At the HSE level, rhombohedral NaLuO₂ [R3̄m] shows a calculated VBM–CBM gap of 5.49 eV.